| compound | space group | method | bulk modulus [GPa] |
|---|---|---|---|
| Zr5SbAs2 | I4/mcm, tetragonal | r²SCAN | 132 |
| Tm2NiAs2 | P63/mmc, hexagonal | r²SCAN | 107 |
| Ba(IO3)2 | C2/c, monoclinic | r²SCAN | 26 |
| TiTeSe | P2/m, monoclinic | r2SCAN+rVV10 | 32 |